Crystal & Method & Remark & Energy of formation [eV] \\
\hline
three-coordinated O vacancy next to the Mg dopant in the polar phase of HfO2 (Δμ(O) = −4.5 eV) & VASP (PBEsol, Makov-Payne) & Fermi level 2 eV below the conduction edge & 2.00 \\
threefold-coordinated F next to Ge in ZrO2 at Δμ(O) = −3.7 eV & VASP (PBEsol, Makov-Payne) & Fermi level 2 eV below the conduction edge & 0.477 \\
single Ga dopant in Y2O3 at a relative chemical potential Δμ(O) of −2 eV & VASP (PBEsol, Makov-Payne) & Fermi level 2 eV below the conduction edge & 1.03 \\